[DFT (r2SCAN)] amorphous InGaZnO4 of low density (5.24 g/cm³), O atom (neighbours In at 2.05 Å (which has 4 O), In at 2.08 Å (5 O), In at 2.13 Å (6 O)), defect-free, quenched sample 8 (remark: not checked against measurements; a learned potential made the glass): O 1s binding energy shift in the initial-state approximation, relative to the O mean in the pristine film = -0.12 eV